IrPtBe2 (space group Fm-3m) / DFT (r2SCAN) / volumetric mass density: 15.33 g cm⁻³ / E<sub>hull</sub> (compound itself excluded from the hull): -14 meV per atom / cohesive energy (E<sub>coh</sub>): 5.84 eV/atom / N(E<sub>F</sub>): 0.18 per eV per atom
Nb<sub>5</sub>Ba<sub>2</sub>O<sub>8</sub>N (space group P4/mmm) / DFT (r2SCAN) / volumetric mass density: 6.84 g cm⁻³ / cohesive energy (E<sub>coh</sub>): 6.64 eV/atom / N(E<sub>F</sub>): 0.244 per eV per atom
BeNa<sub>2</sub>I<sub>4</sub> (space group Fddd) / r²SCAN+rVV10 / volumetric mass density: 3.74 g cm⁻³ / E<sub>hull</sub> (compound itself excluded from the hull): 52 meV per atom / cohesive energy (E<sub>coh</sub>): 2.78 eV/atom
Ru<sub>3</sub>TiC (space group Pm-3m) / DFT (r2SCAN) / volumetric mass density: 9.39 g cm⁻³ / E<sub>hull</sub> (compound itself excluded from the hull): 131 meV per atom / N(E<sub>F</sub>): 0.26 per eV per atom
In<sub>2</sub>Mg<sub>3</sub>N (space group R-3m) / DFT (r2SCAN) / volumetric mass density: 4.65 g cm⁻³ / E<sub>hull</sub> (compound itself excluded from the hull): 39 meV per atom / cohesive energy (E<sub>coh</sub>): 2.87 eV/atom / N(E<sub>F</sub>): 0.26 per eV per atom
Mo<sub>2</sub>NaP<sub>4</sub>H (space group P2<sub>1</sub>/m) / r²SCAN+rVV10 / volumetric mass density: 4.58 g cm⁻³ / E<sub>hull</sub> (compound itself excluded from the hull): 88 meV per atom / cohesive energy (E<sub>coh</sub>): 4.15 eV/atom
SnPd<sub>2</sub>Mg<sub>2</sub> (space group R-3m) / DFT (PBEsol) / volumetric mass density: 7.38 g cm⁻³ / N(E<sub>F</sub>): 0.34 per eV per atom
Li<sub>4</sub>GeSi (space group R3m) / DFT (r2SCAN) / volumetric mass density: 2.09 g cm⁻³ / E<sub>hull</sub> (compound itself excluded from the hull): 35 meV per atom / cohesive energy (E<sub>coh</sub>): 2.77 eV/atom / N(E<sub>F</sub>): 0.17 per eV per atom
ScP<sub>2</sub>O<sub>6</sub>F (space group I-42d) / DFT (r2SCAN) / volumetric mass density: 2.72 g cm⁻³ / E<sub>hull</sub> (compound itself excluded from the hull): -11 meV per atom / cohesive energy (E<sub>coh</sub>): 5.78 eV/atom
Co<sub>2</sub>NiLi<sub>6</sub>O<sub>6</sub>F<sub>3</sub> (space group P-1) / r²SCAN+U / volumetric mass density: 4.26 g cm⁻³ / E<sub>hull</sub> (compound itself excluded from the hull): 4 meV per atom
In<sub>2</sub>CdCl<sub>6</sub> (space group P312) / r²SCAN+rVV10 / volumetric mass density: 3.52 g cm⁻³ / E<sub>hull</sub> (compound itself excluded from the hull): 20 meV per atom / cohesive energy (E<sub>coh</sub>): 2.95 eV/atom
PtLi<sub>2</sub>N (space group P6/mmm) / r²SCAN+rVV10 / volumetric mass density: 7.70 g cm⁻³ / E<sub>hull</sub> (compound itself excluded from the hull): 146 meV per atom / cohesive energy (E<sub>coh</sub>): 3.91 eV/atom / N(E<sub>F</sub>): 0.22 per eV per atom